the gas-phase reaction ZrCl3(acac) → ZrCl2(acac) + Cl (acac: acetylacetonato) was studied in a collision-limit estimate on ωB97M-V//PBE0-D3(BJ) (remark: not checked against measurements), where its log10 of an upper bound on the high-pressure rate constant in s⁻¹ (200 °C) equals -29.9, its log10 of an upper bound on the high-pressure rate constant in s⁻¹ (300 °C) equals -21.8 and its log10 of an upper bound on the high-pressure rate constant in s⁻¹ (400 °C) equals -16.1.
Within a collision-limit estimate on ωB97M(2)//PBE0-D3(BJ), the gas-phase reaction GaBr3(PMe3) → GaBr3 + PMe3 (remark: not checked against measurements) is found to have a log10 of an upper bound on the high-pressure rate constant in s⁻¹ (200 °C) of 2.4, a log10 of an upper bound on the high-pressure rate constant in s⁻¹ (300 °C) of 5.2 and a log10 of an upper bound on the high-pressure rate constant in s⁻¹ (400 °C) of 7.2.
Within a collision-limit estimate on r²SCAN-D4//PBE0-D3(BJ), the gas-phase reaction PMe2 → PMe + Me (remark: not checked against measurements) is found to have a log10 of an upper bound on the high-pressure rate constant in s⁻¹ (200 °C) of -12.0, a log10 of an upper bound on the high-pressure rate constant in s⁻¹ (300 °C) of -6.9 and a log10 of an upper bound on the high-pressure rate constant in s⁻¹ (400 °C) of -3.3.
the gas-phase reaction [YBr3]2 → 2 YBr3 was studied in a collision-limit estimate on ωB97M-V//PBE0-D3(BJ) (remark: not checked against measurements), where its log10 of an upper bound on the high-pressure rate constant in s⁻¹ (200 °C) equals -3.5, its log10 of an upper bound on the high-pressure rate constant in s⁻¹ (300 °C) equals 0.4 and its log10 of an upper bound on the high-pressure rate constant in s⁻¹ (400 °C) equals 3.2.